Q: What does r2SCAN+SOC give for the (100) surface of Si2CSn (Fmm2) (12.8 Å film)?
A: The electron affinity is 4.11 eV.